Computed values

Compound, System, Functional, Remark, Deformation energy of the surface [eV], Deformation energy of the adsorbate [eV], Interaction energy of the deformed adsorbate and surface [eV], Nonlocal dispersion term of the adsorption energy [eV]
Hf(OMe)4 adsorbed on amorphous SiO2 with 4.1 Si-CH3 per nm², "coverage 0.69 per nm², intact", r²SCAN+rVV10, "one small patch, and a learned potential made the glass", 2.08, 1.23, -4.34, -0.84